Calculated properties

Compound, Symmetry, Functional, Remark, Energy of mixing from ZrO2 and TiO2 in the P42/nmc structure [meV/atom]
zirconium titanate (ZrTiO4), I41/a, PET-MAD-S 1.6 (machine-learned potential), doubtful: the cell and its end members may not have kept one structure, -62.42
ZrTi3O8, I-42m, PBEsol, doubtful: the cell and its end members may not have kept one structure, -4.943